{"compound": "Au2Zn3", "space_group": "P-3m1, no. 164", "method": "a learned potential, on a structure that the potential relaxed and DFT didn't", "MLIP-relaxed volume (no DFT relaxation) [Å³ per atom]": 16.99, "MLIP formation energy (MLIP-relaxed structure, no DFT relaxation) [eV per atom]": -0.215, "ΔE_MLIP vs. competing phases (MLIP-relaxed, not DFT-relaxed) [meV/atom]": 30}